{"formula": "SiH3(NMe2) adsorbed on hydroxylated β-Ga2O3(010), with 5.8 terminal OH and 5.8 bridging OH per nm²", "case": "intact molecule, surface coverage 0.73 nm^-2", "xc": "r2SCAN+rVV10", "remark": "not checked against measurements", "E_slab+ads − E_slab − E_ads,free [eV]": -0.76}
{"formula": "gaseous TaCl4(NHMe)⁻", "case": "doublet, anion of: tetrachloro(methylamido)tantalum", "xc": "ωB97X-D3(BJ)", "highest Hirshfeld-partitioned spin population at a single Cl center": 0.07, "Hirshfeld spin population on the methylamido ligand": 0.06}
{"formula": "copper (Cu)", "sg": "Fm-3m", "case": "kink in the close-packed type-B ledge, whose riser is a triangular microfacet, on the (111) surface, 10-fold coordinated Cu site (neighbors within 3.03 Å) on vicinal (17 19 9) with 7.3 Å wide terraces and a kink–kink distance of 11.4 Å, no reconstruction", "xc": "PBEsol", "outward displacement from the bulk position normal to the vicinal surface [Å]": 0.04, "average change from bulk in the lengths of bonds to neighboring atoms [%]": -0.2, "mean energy of the filled d states (E_F set to zero) [eV]": -2.69}
{"formula": "an isolated pair of neutral K and Os atoms", "case": "lowest electronic state found, relative to the separate atoms", "xc": "scalar-relativistic Hartree-Fock", "remark": "not checked against measurements", "two-body interaction energy at 0.7 Å separation [eV]": 635.3, "two-body interaction energy at 0.8 Å separation [eV]": 381.0, "two-body interaction energy at 0.9 Å separation [eV]": 233.6}
{"formula": "c-silicon", "case": "substitutional cobalt impurity, charge 0, spin 1/2, about C3v symmetry, nucleus: Si with 1 Co at 2.31 Å and 3 Si at 2.35 Å, 2.31 Å from the atom with the most spin", "xc": "PBEsol on HSE06 geometries", "remark": "not fully relaxed; another electronic state than HSE06's; may be spin-contaminated; the isotropic part lacks core polarization", "isotropic HFCC of ²⁹Si [MHz]": -57.6, "axial component b of the ²⁹Si hyperfine tensor (A∥ = a + 2b) [MHz]": -16.0}
{"formula": "isolated Na⁰–Mg⁰ atom pair", "case": "lowest potential curve found, separated-atom asymptote set to zero", "xc": "scalar-relativistic PBE0", "remark": "not checked against measurements", "two-body interaction energy at 0.35 Å separation [eV]": 905.8, "two-body interaction energy at 0.4 Å separation [eV]": 644.5, "two-body interaction energy at 0.45 Å separation [eV]": 474.7, "two-body interaction energy at 0.5 Å separation [eV]": 362.1, "two-body interaction energy at 0.6 Å separation [eV]": 233.6, "two-body interaction energy at 0.7 Å separation [eV]": 155.6}
{"formula": "amorphous phase of InGaZnO4 (270 K/ps quench)", "case": "Ga atom (with a share of the trapped electrons; neighbours O at 1.87, 1.89 and 1.96 Å; nearest metal In at 2.71 Å; 1.67 Å from the defect) at an O vacancy (charge 0; the missing O was bonded to 1 In and 2 Ga; nearest metals Ga at 1.7 Å, In at 2.0 Å, Ga at 2.1 Å, Ga at 3.0 Å and Zn at 3.3 Å)", "xc": "HSE06 on r2SCAN geometries", "remark": "such values missed their lab check; a learned potential made the glass", "quadrupole interaction constant C_Q of the ⁷¹Ga nucleus [MHz]": 19.2, "EFG asymmetry parameter η": 0.64}
{"formula": "gas-phase reaction TaCl4(OEt) → TaCl4 + OEt", "xc": "CCSD(T)//PBE0-D3(BJ)", "remark": "not checked against measurements", "BDE at 298 K [kJ mol⁻¹]": 405.2}
{"formula": "WSi2", "sg": "I4/mmm", "case": "randomly placed W atoms on Si sites, 3.2 per 100 lattice sites, or 5% of the Si sites", "xc": "r2SCAN on PBEsol geometries", "g(E_F), electronic density of states per atom at the Fermi level [states/(eV atom)]": 0.20}
{"formula": "sinoite (disilicon dinitride oxide)", "case": "boron incorporated on the silicon sublattice, charge +1, spin 1, about C1 symmetry, nucleus: O with 1 B at 1.42 Å and 1 Si at 1.64 Å, 2.49 Å from the atom with the most spin", "xc": "HSE06", "a_iso(¹⁷O) [MHz]": -12.9, "axial component of the ¹⁷O hyperfine tensor, (A∥ − A_iso)/2 [MHz]": 3.68, "¹⁷O C_Q [MHz]": -6.65, "EFG asymmetry parameter η": 0.16, "net spin within the atom's Voronoi cell [electrons]": 0.081, "s-orbital spin population in the atom's PAW sphere [electrons]": 0.004}
{"formula": "electron-attachment-induced fragmentation of vapor-phase SiFI2 into SiFI⁻ and neutral I", "xc": "B2GP-PLYP-D3(BJ)//ωB97X-D3(BJ)", "remark": "not checked against measurements", "E_th (thermochemical, 0 K) [eV]": 0.32}
{"formula": "Si dangling bond with mixed Ge/O/Si backbonding near the interface of a HfO2/SiO2 stack on Si0.5Ge0.5(001) pseudomorphic to Si", "case": "0.4 Å into the Si0.5Ge0.5 from interface 4, the lower (001) face of Si0.5Ge0.5 against SiO2, total charge 0, reaction: Si• + H2 → Si-H + H", "xc": "r2SCAN + harmonic transition-state theory", "remark": "one path at one site in one model; the released atom ends up bonded, not free; only H's modes are counted; no tunnelling; the same calculation in HSE06 missed its lab check", "forward H/D kinetic isotope effect at 125 °C": 4.8, "forward H/D kinetic isotope effect at 400 °C": 2.8}
{"formula": "aqueous reaction C2H10O3Si3 (SMILES C[Si]1(C)O[SiH2]O[SiH2]O1) + HF → SiF(CH3)2(OSiH2OSiH2OH)", "case": "pure water as a continuum only, non-dissociated solutes at 1 mol/L", "xc": "r2SCAN-D4/SMD//B3LYP-D4", "remark": "checked against only a few measurements; the continuum hydrates HF too weakly", "Gibbs free energy of reaction at 25 °C [kJ mol⁻¹]": -28.9}
{"formula": "gas-phase dissociative ionization e⁻ + BF3(NCMe) → BF2(NCMe)⁺ + F + 2 e⁻", "case": "NCMe: acetonitrile", "xc": "PBE0-D3(BJ)//ωB97X-D3(BJ)", "remark": "not checked against measurements", "E_th (thermochemical, 0 K) [eV]": 12.13}
{"formula": "cyclic C(CH2CH3)(O)CHCHCHCH adsorbed on the Ir(111) surface", "xc": "rev-vdW-DF2", "nearest-neighbour O_ads–Ir_surf distance [Å]": 1.98, "nearest-neighbour C_ads–Ir_surf distance [Å]": 2.11, "longest C-C bond length in the adsorbate [Å]": 1.56, "internal C-O bond length of the adsorbate [Å]": 1.41}
{"formula": "TS1 for Ge–Sn bond cleavage in Ge(OH)3-SnH3 (GeSn cluster model) by aqueous OH⁻", "case": "3 further explicit waters, etchant at 1 mol/L, associative path; at this point: Ge-O forms", "xc": "ωB97M-V/SMD//B3LYP-D4", "Ge-Sn Wiberg bond order (bond to the leaving group)": 0.87, "partial charge on the central Ge from IAO population analysis [e]": 1.24, "charge of the departing Sn atom in the intrinsic atomic orbital basis [e]": 0.54, "WBI of the forming Ge–O bond": 0.19}
{"formula": "wurtzite GaN with Hf on 18.8% of the cation sites and compensating vacancies on 6.25% of the cation sites", "case": "stress-free, one quasi-random Ga36Hf9N48 cell", "xc": "r2SCAN+rVV10", "average Born effective charge of Ga perpendicular to the c axis [e]": 2.71, "mean c-axis Born effective charge of Ga [e]": 2.80, "average Born effective charge of Hf perpendicular to the c axis [e]": 3.66, "mean c-axis Born effective charge of Hf [e]": 4.35, "average Born effective charge of N perpendicular to the c axis [e]": -2.72, "mean c-axis Born effective charge of N [e]": -2.92}
{"formula": "bare MgO(100)", "case": "recoil ejection of O from the surface, kick along the outward normal to the O atom, which has 5 O-Mg bonds to the surface and is outermost, 1.41 nm² cell at 0 K", "xc": "HSE06 on r2SCAN geometries", "remark": "not checked against measurements", "energy to remove a neutral O atom to infinity without relaxation [eV]": 9.02}
{"formula": "AlIn3As4", "sg": "P-43m", "case": "copper incorporated on the aluminum sublattice, ordered phase of the alloy", "xc": "DD-RSH-CAM", "remark": "a charge may not be stable; this method missed its lab check", "lowest charge state that is stable [e]": -2}
{"formula": "low quartz (silicon dioxide)", "case": "complex of magnesium incorporated on the silicon sublattice and tin incorporated on the silicon sublattice, net spin moment: 1 μB for charge -1, 0 μB for charge -2, metastable defect configuration for charge -2", "xc": "HSE06", "remark": "other motions may carry the capture; such barriers missed their lab check, and real ones can be far lower", "Marcus barrier for valence-band hole capture by the -2 charge state [eV]": 0.66}
{"formula": "bond-breaking step that turns adsorbed PF2 into adsorbed PF plus fluorine adatom on Ni/Si-terminated NiSi(111)", "xc": "r2SCAN+rVV10//rev-vdW-DF2", "remark": "not checked against measurements", "surface reaction energy ΔE, each adsorbate in its own cell [eV]": -1.57}
{"formula": "an isolated pair of neutral Si and Cs atoms", "case": "lowest electronic state found, relative to the separate atoms", "xc": "scalar-relativistic ωB97M-V", "remark": "not checked against measurements", "two-body interaction energy at 0.6 Å separation [eV]": 843.5, "two-body interaction energy at 0.7 Å separation [eV]": 514.7, "two-body interaction energy at 0.8 Å separation [eV]": 325.1, "two-body interaction energy at 0.9 Å separation [eV]": 216.7, "two-body interaction energy at 1 Å separation [eV]": 150.8, "two-body interaction energy at 1.1 Å separation [eV]": 106.9}
{"formula": "(011)-oriented head-to-tail 90° domain wall in the Pca21 phase of HfO2", "case": "a twin that exchanges b and c, by the operation (a,c,b)", "xc": "r2SCAN+rVV10", "remark": "not checked against measurements", "calculated E_gap (of a single domain, on the supercell's k-mesh) [eV]": 4.96, "calculated E_gap (with the walls, on the supercell's k-mesh) [eV]": 4.91, "ΔE_VBM relative to a single domain [eV]": 0.06, "CBM relative to the single-domain CBM [eV]": 0.01, "size of the potential step across the wall [eV]": 0.12}
{"formula": "gas-phase dissociative electron attachment e⁻ + SnCl2(SMe2) → SnCl2⁻ + Me2S", "xc": "PBE0-D3(BJ)//ωB97X-D3(BJ)", "remark": "not checked against measurements", "E_th (thermochemical, 0 K) [eV]": -0.69}